DFT results

compound  system  theory  remark  peak cross-section of the O K-edge absorption (1st of 3 peaks) [Mb]  peak cross-section of the O K-edge absorption (2nd of 3 peaks) [Mb]  peak cross-section of the O K-edge absorption (3rd of 3 peaks) [Mb]
amorphous InGaZnO4  O atom (neighbours Ga at 1.86 Å (which has 4 O), Zn at 1.93 Å (4 O), In at 2.11 Å (5 O)), defect-free, quenched sample 8, 1 eV broadening, energy scale calibrated to ZnO's measured peak  LAK with a full core hole on r2SCAN geometries  not checked against measurements; a learned potential made the glass  0.76  0.85  0.54